Calculated properties

DFT-PBE gives a Fe2PSi(010) slab [Pmc21] (17.7 Å slab) (remark: doubtful) a calculated band gap Eg of 0.00 eV.